diamond cubic silicon, substitutional zinc impurity complexed with a lithium interstitial defect, total spin moment of 1 μB in the 0 charge state and 0 μB in the -1 charge state by HISS => mass-weighted displacement ΔQ between the charge states (0/-1) 1.52 amu^½ Å, largest displacement of an atom between the charge states (0/-1) 0.13 Å
m-hafnium dioxide, substitutional sulfur on the oxygen site, 3-fold Hf-coordinated O site, mean distance 2.08 Å, total magnetic moment 1 μB for q = +1 and 0 μB for q = 0 by DFT (r2SCAN) (remark: it has rearranged away from the named sites; one charge is never the lowest (negative U)) => mass-weighted displacement ΔQ between the charge states (+1/0) 2.74 amu^½ Å, largest displacement of an atom between the charge states (+1/0) 0.32 Å